First-principles data

When V$_{7}$W$_{6}$ in R$\bar{3}$m is calculated with HSE06 hybrid DFT, the D(E) averaged from about 0.4 eV below to about 0.4 eV above E$_{F}$ is 0.552 states/eV per atom.
When FeCoNi$_{3}$ in Cm is calculated with MACE-MPA-0 (machine-learned potential), the polycrystalline shear wave velocity is 3.332 km/s and the θ$_{D}$ from elastic constants is 495.3 K.
We ran GGA-PBEsol on Y$_{2}$MnPt$_{3}$Ga$_{4}$ in P$\bar{4}$m2 and found that its D(E) averaged from about 0.4 eV below to about 0.4 eV above E$_{F}$ is 0.578 states/eV per atom, its spin polarization near the Fermi level is -10.51 % and its largest local magnetic moment (spin contribution) is 2.917 μB.
We ran HSE06 hybrid DFT on the (010) surface of Ga4N3As in Cm (5.0 Å film) and found that its EA is 4.0 eV.
We ran r2SCAN meta-GGA on TaMo$_{3}$W$_{2}$Al$_{2}$ in I4mm and found that its bulk elastic modulus is 220 GPa.
We ran DFT-LDA on the (11-20) surface of YPtP in P-6m2 (12.2 Å film) (remark: doubtful: it includes the strain energy of another functional's geometry) and found that its E$_{surf}$ is 1.8 J/m^2.
We ran HSE06 hybrid DFT on a (100)-oriented FeCo$_{5}$Ni$_{2}$ surface in I4/mmm (5.2 Å film) (remark: doubtful: the cells may be in different spin or electronic states, so their differences needn't come from the stated change) and found that its D(E) averaged from about 0.2 eV below to about 0.2 eV above E$_{F}$ is 0.182 states/eV per atom and its spin polarization near the Fermi level is 22.95 %.
When VCo4Al5 in P4/mmm is calculated with GGA-PBEsol, the D(E) averaged from about 0.2 eV below to about 0.2 eV above E$_{F}$ is 0.479 states/eV per atom, the polycrystalline shear modulus in the Voigt-Reuss-Hill approximation is 115.0 GPa, the Hill Young's modulus E$_{H}$ is 284.9 GPa, the elastic stiffness coefficient c$_{11}$ is 314.4 GPa, the elastic stiffness coefficient c$_{12}$ is 108.0 GPa and the elastic stiffness coefficient c$_{13}$ is 133.3 GPa.
When a 2D sheet of ZrPt$_{2}$Se$_{5}$Te in Cm (1 layer) is calculated with HSEsol, the calculated band gap is 1.2 eV.
We ran SCAN+rVV10 on a (11$\bar{2}$0)-oriented PdSnSe$_{2}$ surface in R$\bar{3}$m (3.9 Å film) and found that its D(E) averaged from about 0.2 eV below to about 0.2 eV above E$_{F}$ is 0.430 states/eV per atom.
We ran DFT-LDA on the (010) surface of Ti3Se in Cmcm (4.7 Å film) (remark: doubtful: it includes the strain energy of another functional's geometry) and found that its E$_{surf}$ is 2.1 J/m^2.
When a neutral Ti vacancy (site 3 of 3) in Ti3S5Te in P3m1 (36-atom cell) is calculated with r2SCAN+D3(BJ), the mean outward relaxation of the nearest neighbours around the defect is -0.021 angstrom and the maximum atomic displacement in the host lattice is 0.192 angstrom.
We ran r2SCAN meta-GGA on the (110) surface of BaMg3 in Fm-3m (16.5 Å film) and found that its E$_{surf}$ is 0.5 J/m^2.
When the (001) surface of Pd3Cu2 in P4/mmm (9.0 Å film) is calculated with GGA-PBEsol (remark: doubtful), the D(E) averaged from about 0.2 eV below to about 0.2 eV above E$_{F}$ is 1.275 states/eV per atom.
When Zn4Al3 in P63/m is calculated with HISS, the D(E) averaged from about 0.4 eV below to about 0.4 eV above E$_{F}$ is 0.306 states/eV per atom.
We ran HSE06 hybrid DFT on Ga$_{5}$SiP$_{2}$As$_{3}$Sb in Cm (far pair) and found that its calculated widest DOS gap near the Fermi level E$_{F}$ is 0.856 eV and its calculated energy gap between occupied and unoccupied states is 0.000 eV.